Computed values

| formula | space group | case | functional | remark | result |
|---|---|---|---|---|---|
| tetragonal W2N | I41/amd, tetragonal | randomly distributed O_N substitutional defects, 36% of N sites, equivalent to 12.0 per 100 total lattice sites | DFT-PBEsol | - | RMS atomic displacement from lattice sites 0.14 angstrom; largest principal strain against the perfect crystal at equal volume (in any cell, uncertain by up to 2 points) 2.8 % |
| free-standing wurtzite (P6_3mc) GaN(10-10) slab with 5 cation layers | - | without adsorbed species | r2SCAN+rVV10 | not checked against measurements | mean metal–ligand bond distance ⟨d⟩ in metal layer 1 numbered from the surface and averaged over the two faces 1.902 angstrom; mean metal–ligand bond distance ⟨d⟩ in metal layer 2 numbered from the surface and averaged over the two faces 1.949 angstrom; mean metal–ligand bond distance ⟨d⟩ in metal layer 3 numbered from the surface and averaged over the two faces 1.948 angstrom |
| gas-phase dissociative ionization e⁻ + Cu(nacnac)(CO) → Cu(nacnac)⁺ + CO + 2 e⁻ | - | nacnac: N,N'-dimethyl-2,4-pentanediiminato | PBE0-D3(BJ)//ωB97X-D3(BJ) | not checked against measurements | 0 K thermochemical threshold energy 8.07 eV |
| the product complex of the gas-phase ligand exchange WOF4 + SiH2Cl2 → WOClF3 + SiH2ClF | - | singlet | PW6B95-D3(BJ)//ωB97X-D3(BJ) | not checked against measurements | H_rel (298 K, separated reactants as zero) -55.3 kJ mol⁻¹ |
| wurtzite AlN with Gd on 8.33% of the cation sites | - | (0001) film at -1% biaxial strain, one quasi-random Al44Gd4N48 cell, uniform polarization reversal through the layered hexagonal structure | DFT-r2SCAN | the same calculation in r2SCAN+rVV10 missed its lab check; real films switch at far lower fields | homogeneous-switching coercive field from the path's steepest slope, forward 40.6 MV/cm; intrinsic Ec from the steepest slope of the path (backward) 40.5 MV/cm |
| a single Ru adatom at an A step (with a square microfacet), with Bi in every third site of its edge, of Ru(0001) | - | - | transition-state theory on RPBE with PBEsol's prefactor | the same calculation in r2SCAN+rVV10 missed its lab check on barriers; the adatom is metastable, as it's lower once it enters or rearranges the surface; functionals disagree on its spin; the added element's arrangement is assumed; the prefactor is assumed, and may be tenfold off | exchange rate per path for step descent at 25 °C 160000 s⁻¹; exchange rate per path for step descent at 100 °C 4.8e+06 s⁻¹; exchange rate per path for step descent at 250 °C 2.2e+08 s⁻¹; exchange rate per path for step descent at 400 °C 1.9e+09 s⁻¹ |
| defect of charge +2 consisting of holes self-trapped as a peroxide in an amorphous oxide of indium, gallium and zinc in the atomic ratio 3:2:1 | - | residing within a few Å of an O atom with states at the top of the valence band, original first shell: 2 Zn at 1.89 and 1.95 Å, 1 In at 2.00 Å | DD-PBE0 | a learned potential made the glass; not checked against measurements, and a related check on crystals missed; one site in one model | transition level (0/+2) below Ec 2.04 eV; transition level (0/+2) above Ev 1.35 eV |
| H-transfer step from adsorbed CH2C to the Rh(211) surface, CH2C* → CHC* + H* | - | - | RPBE//rev-vdW-DF2 | - | barrier height from the adsorbed reactant to the transition state 0.31 eV |
| reaction AsO(OH)2(g) + e⁻ → AsO(OH)(g) + OH⁻(g) | - | - | PBE0-D3(BJ)//ωB97X-D3(BJ) | not checked against measurements | 0 K thermochemical threshold energy 0.05 eV |
| gas-phase dissociative ionization e⁻ + Si(OtBu) → Si + OtBu⁺ (rearranged) + 2 e⁻ | - | - | r2SCAN-D4//ωB97X-D3(BJ) | not checked against measurements | 0 K thermochemical threshold energy 10.39 eV |
| a-SiO2 (4.1 OH/nm²) | - | reaction O-H* + SiHCl3 → O-SiHCl2* + HCl, 10 Pa gas pressure, 1.45 nm² cell | transition-state theory on r2SCAN+rVV10 | not checked against measurements; one patch of a glass that a learned potential made; the reference surface relaxed to a lower form; the slab has a lower form | activation energy from the local Arrhenius slope for gaseous product desorption at 250 °C 0.37 eV; log10(ν_des / s⁻¹) of the gaseous product at 250 °C 15.4; decadic logarithm of the rate constant for release of the gaseous product from the surface in s⁻¹ at 250 °C 11.9 |
| RuCl(CO)* → RuCl* + CO* on Ru/Si-terminated RuSi(110) with the CsCl structure | - | - | r2SCAN+rVV10//rev-vdW-DF2 | the same calculation in rev-vdW-DF2 missed its lab check | barrier height from the adsorbed reactant to the transition state 0.88 eV |
| rutile cell of 8 TiO2 formula units with 2 Ti replaced with Al and 1 O atom removed | - | epitaxial (110) film at a biaxial strain of +1%, most stable of the arrangements tested, Cm phase | DFT-PBEsol | not checked against measurements | strain energy relative to the unstrained cell 9.1 meV per formula unit; average biaxial stress (+ tensile, − compressive) 4.6 GPa |
| polar orthorhombic Hf0.5Zr0.5O2 (space group 29) with cation-site Lu at 6.25% and compensating O vacancies on 1.56% of the O sublattice | - | unstressed, one Hf15Zr15Lu2O63 SQS, uniform polarization inversion, polar → tetragonal → reversed polar | DFT-r2SCAN | not checked against measurements | energy barrier for polarization reversal 46.6 meV per formula unit; ΔE(reversed − initial), same dopant site occupancy 10.8 meV per formula unit; c-axis spontaneous polarization, half the polarization change on switching 47.8 μC/cm2 |
| gas-phase reaction SiCl2 → SiCl + Cl | - | - | r2SCAN-D4//PBE0-D3(BJ) | - | bond dissociation energy at 298 K (as an enthalpy) 433.2 kJ mol⁻¹ |
| bare (110) face of molybdenum | - | reaction MoOF4 → MoOF3* + F* at a full inhibitor layer of (dimethylamino)trimethylsilane (bound by SiMe3(NMe2) → SiC5H14N* + ½ H2; 2.0 per nm²), 10 Pa gas pressure, 1.54 nm² cell | transition-state theory on r2SCAN+rVV10 | not checked against measurements; the inhibitors move aside, over an unknown barrier; the product can fall back, so it assumes a further step that takes 1 s; with estimated vibrations | log10 of the net turnover frequency in s⁻¹ at 250 °C, neglecting competing reactions 0.2; log10 of the net turnover frequency in s⁻¹ at 400 °C, neglecting competing reactions 0.2; log10 of the net turnover frequency in s⁻¹ at 550 °C, neglecting competing reactions 0.1 |
| amorphous indium-zinc oxide (1:5 In:Zn) | - | O atom (bonded to 1 In and 3 Zn; 2.98 Å from the defect) at an O vacancy holding two H (charge 0; as two H on metals; the missing O was bonded to 3 In; nearest metals In at 2.0 Å, In at 2.3 Å, In at 2.8 Å, Zn at 3.5 Å and Zn at 3.6 Å) | DFT-r2SCAN | not checked against measurements; a learned potential made the glass; with the core hole its sign may differ | initial-state O 1s binding energy relative to the average for oxygen in the defect-free film 0.31 eV; initial-state contribution to the O 1s binding energy shift, referenced to the same atom with no defect present 0.03 eV |
| InGaZnO4 (amorphous, quench rate = 3 K/ps) | - | Ga atom (bonded to 5 O at 1.87 to 2.05 Å), defect-free, melt-quenched sample 8 | DFT-r2SCAN | such values missed their lab check; a learned potential made the glass | ⁷¹Ga quadrupolar coupling constant C_Q 10.3 MHz; asymmetry ηQ of the quadrupole coupling tensor 0.80 |
| a-TiO2 (4.1 OH/nm²) | - | reaction O-H* + HfCl4 → O-HfCl3* + HCl at a full inhibitor layer of butanethiol (bound by BuSH + OH* → C4H9S* + H2O; 2.7 per nm²), in-plane cell area 1.46 nm² | optB88-vdW//r2SCAN+rVV10 | not checked against measurements; an unconfirmed saddle; one patch of a glass that a learned potential made | TS energy relative to separated reactants -0.99 eV; activation barrier relative to the adsorbed state 0.90 eV; increase in TS energy caused by the inhibitor, relative to the uninhibited surface, each at its best site 0.39 eV |
| SiCl2/β-Si3N4(0001) with 6.0 NH2 and 6.0 NH per nm² | - | coverage 0.67 per nm², reacted: SiNH2Cl2 (with NH2 from the surface, on Si) | HSE06-D3//r2SCAN+rVV10 | not checked against measurements; other products may be lower | reactive adsorption energy from the gas (negative if exothermic) -2.08 eV |
| amorphous oxide with a metal composition of In:Ga:Zn = 5:1:3 | - | Zn atom (bonded to 3 O and 1 H; to 4 O without the defect; 1.65 Å from the defect) at an O vacancy holding one H (charge -1; as H on metal; the missing O was bonded to 1 Ga and 2 Zn; nearest metals Zn at 2.0 Å, Zn at 2.0 Å, Ga at 2.1 Å, In at 2.6 Å and Ga at 3.3 Å) | DFT-r2SCAN | such values missed their lab check; a learned potential made the glass; metals trap two of the electrons, and in HSE06 such forms are almost never as stable as charge +1 | nuclear quadrupole coupling constant C_Q of ⁶⁷Zn 19.0 MHz; asymmetry ηQ of the quadrupole coupling tensor 0.64 |
| rhombohedral Al2O3 | R-3c, rhombohedral | cleavage along the (01-12) plane, corundum prototype, both fracture faces ending in O planes originally 1.35 Å apart | DFT-r2SCAN | on a k-mesh that may miss the band edges | computed band-gap energy at an unrelaxed cleavage opening of 0.15 Å 7.04 eV; computed band-gap energy at an unrelaxed cleavage opening of 0.3 Å 6.71 eV; computed band-gap energy at an unrelaxed cleavage opening of 0.41 Å 6.37 eV; computed band-gap energy at an unrelaxed cleavage opening of 0.45 Å 6.24 eV; computed band-gap energy at an unrelaxed cleavage opening of 0.6 Å 5.75 eV; computed band-gap energy at an unrelaxed cleavage opening of 0.8 Å 5.15 eV |
| NiSi | Pnma | Co on Si's site | r2SCAN + defect scattering theory | not checked against measurements; the functionals differ widely | average residual resistivity per at.% over crystal directions, dilute limit 7.80 μΩ cm per at.%; a-axis residual resistivity per atomic percent in the dilute limit 6.04 μΩ cm per at.%; dilute-limit defect resistivity per at.% for current along b 8.40 μΩ cm per at.%; specific residual resistivity along the c axis (dilute limit) 8.96 μΩ cm per at.% |
| gas-phase dissociation ZnEt2(AsH3) → ZnEt2 + AsH3 | - | - | ωB97M-V//ωB97X-D3(BJ) | not checked against measurements | 0 K bond dissociation energy 0.10 eV |
| OH adsorbed on bare Pd(111) | - | coverage 0.95 per nm², intact | RPA@PBEsol//r2SCAN+rVV10 | - | adsorption energy, defined as E(adsorbate/surface) − E(surface) − E(free adsorbate) -2.25 eV |
| amorphous oxide with a metal composition of In:Ga:Zn = 1:3:2 | - | O atom (bonded to 1 In and 3 Zn; 3.20 Å from the defect) at an O vacancy holding one H (charge -1; as H on metal; the missing O was bonded to 1 Ga and 3 Zn; nearest metals Ga at 1.6 Å, Zn at 1.6 Å, Ga at 2.0 Å, Ga at 3.2 Å and Ga at 3.3 Å) | LAK on r2SCAN geometries | such values missed their lab check; a learned potential made the glass; it may ionize in a larger cell; metals trap two of the electrons, and in HSE06 such forms are almost never as stable as charge +1 | C_Q (e²qQ/h) of ¹⁷O -1.67 MHz |
| the reaction NbCl* → Nb* + Cl* on Si-terminated NbSi2(10-12) | - | - | harmonic transition-state theory on r2SCAN+rVV10//rev-vdW-DF2 | the same calculation in rev-vdW-DF2 missed its lab check on barriers | log10 k_fwd (s⁻¹) at 200 °C -1.5; log10 k_fwd (s⁻¹) at 300 °C 0.9; log10 k_fwd (s⁻¹) at 400 °C 2.6 |
| wz-AlN:Zn,Ti with 16.7% Zn and 16.7% Ti as percentages of all cation sites | - | (0001) growth plane, 0% biaxial strain, disorder represented by a single quasi-random Al32Zn8Ti8N48 supercell | DFT-r2SCAN | the same calculation in r2SCAN+rVV10 missed its lab check | electromechanical coupling coefficient k_t² 6.7 % |
| gas-phase dissociative ionization e⁻ + Cu(nacnac)(NH3) → Cu(nacnac)⁺ + NH3 + 2 e⁻ | - | nacnac: N,N'-dimethyl-2,4-pentanediiminato | B2GP-PLYP-D3(BJ)//ωB97X-D3(BJ) | not checked against measurements; spin-contaminated | 0 K thermochemical threshold energy 7.58 eV |
| clean TiN(100) surface | - | (diethylamino)trimethylsilane adsorbed, in-plane cell area 1.16 nm² | transition-state theory on optB88-vdW//r2SCAN+rVV10 | not checked against measurements | Arrhenius activation energy of molecular desorption at 250 °C 0.90 eV; common logarithm of k_des in s⁻¹ for the molecularly adsorbed species leaving intact at 150 °C 8.6; common logarithm of k_des in s⁻¹ for the molecularly adsorbed species leaving intact at 250 °C 10.7; common logarithm of k_des in s⁻¹ for the molecularly adsorbed species leaving intact at 350 °C 12.1; common logarithm of k_des in s⁻¹ for the molecularly adsorbed species leaving intact at 450 °C 13.0 |
| substitutional N on the O site in amorphous In-Ga-O (In:Ga = 1:1) | - | 3-fold O site, pre-defect distances 1.88/1.93 Å to Ga and 2.17 Å to In | DFT-HSE06 | a learned potential made the glass; not checked against measurements, and a related check on crystals missed; a single hole may be bound too weakly; one site in one model | donor level (0/+1) below Ec 0.37 eV; acceptor level (-1/0) below Ec 0.84 eV; donor level (0/+1) above Ev 2.46 eV; acceptor level (-1/0) above Ev 2.00 eV |
| aqueous cleavage of the B-O bond of [B(OH)F2-OSiH3]⁻ (a cluster model of borosilicate glass) by acid hydrolysis with H3O⁺ | - | dissociative mechanism, 3 additional explicit waters, etchant concentration 1 mol/L | ωB97M-V/SMD//B3LYP-D4 | this method missed its lab check; no saddle was found, so a constrained structure stands in for it | G(TS2) − ΣG(isolated reactants) for the B–O bond-forming step at 25 °C 54.5 kJ mol⁻¹ |